Compound; Space group; Case; Method; Result; observed
AuCuDy2; Fm-3m, #225; strained +3% in shear between [110] and [001]; WC; "DOS near EF (about ±0.2 eV) 8.229 states/eV per atom; mean carrier speed at the Fermi energy 0.402 10⁵ m/s; spin polarisation of the electronic states near the Fermi level -93.61 %; highest spin magnetic moment among all atomic sites 4.700 μ_B"; -
copper (Cu); R-3m, #166; -; r²SCAN+rVV10; "DOS near EF (about ±0.2 eV) 0.292 states/eV per atom; mean carrier speed at the Fermi energy 10.56 10⁵ m/s; unscreened plasma energy averaged over polarisation directions 8.927 eV; intraband plasma energy for polarisation parallel to the basal plane 8.906 eV; bare c-axis plasma frequency ωp,c 8.967 eV; ⟨ρλ⟩ (orientational average) 6.788 10⁻¹⁶ Ω m²"; Cu (Fm-3m): plasma energy 9.3 eV (optical constants), plasma energy 8.4 eV (300 K, infrared Drude fit), plasma energy 9.3 eV (bulk, Drude parameter)
Sc2GeSe; R-3m, #166; strained +1.12% in shear between [0001] and [1-100]; HISS; "DOS near EF (about ±0.2 eV) 0.094 states/eV per atom; ΔE vs. the undeformed cell 0.518 meV atom⁻¹; shear component of the stress tensor 0.712 GPa"; -
Au2Mn; I4/mmm, #139; in the TiAu2 lattice; TM; "DOS near EF (about ±0.2 eV) 0.325 states/eV per atom; mean carrier speed at the Fermi energy 8.055 10⁵ m/s; spin polarisation of the electronic states near the Fermi level -4.66 %; highest spin magnetic moment among all atomic sites 3.910 μ_B"; unstrained Au2Mn (tetragonal, I4/mmm): ordered moment 3.04 μB (for Mn, 290 K)
3R-NbS2; R3m; +0.5% biaxial strain in the (0001) plane; rVV10; "DOS near EF (about ±0.2 eV) 1.017 states/eV per atom; mean carrier speed at the Fermi energy 2.025 10⁵ m/s; ΔE vs. the undeformed cell 0.763 meV atom⁻¹; average in-plane stress (tensile positive) 1.102 GPa"; -
SnAu2Sb2; R-3m, #166; -; rSCAN; DOS near EF (about ±0.2 eV) 0.451 states/eV per atom; -
Zn3Rh2PtZr3; P-62m, #189; -; r2SCAN; "DOS near EF (about ±0.2 eV) 0.684 states/eV per atom; arithmetic mean of the Voigt and Reuss shear moduli 44.30 GPa; Young's modulus E in the Hill approximation 121.4 GPa; elastic stiffness coefficient c11 216.3 GPa; elastic stiffness coefficient c12 136.0 GPa; elastic stiffness coefficient c13 132.3 GPa"; -
B1 hafnium nitride; -; strained +5.4% in shear between [001] and [110]; vdW-DF3-opt2; "DOS near EF (about ±0.2 eV) 0.295 states/eV per atom; mean carrier speed at the Fermi energy 10.86 10⁵ m/s; ΔE vs. the undeformed cell 12.78 meV atom⁻¹; shear component of the stress tensor 6.522 GPa"; -
Cu2AuSbS4; I-42m, #121; uniaxial [001] strain of -1%; PBEsol+D3(BJ); DOS near EF (about ±0.2 eV) 0.144 states/eV per atom; -
InTa; P213, #198; -; r2SCAN; DOS near EF (about ±0.2 eV) 0.801 states/eV per atom; -
Zn2Au2LaB; P4/mmm, #123; in the LaRh2Zn2B lattice; AM05; DOS near EF (about ±0.2 eV) 0.530 states/eV per atom; -
Sn2Ni; Pnnm, #58; -; PBEsol; DOS near EF (about ±0.2 eV) 0.432 states/eV per atom; -